First-principles data

## CuZnHgBS4 (I-4)
vdW-DF-cx+U results
remark: doubtful: the cell and its end members may not have kept one structure
mixing enthalpy with respect to I-4 CuHg2BS4 and I-4 CuZn2BS4: -16.01 meV per atom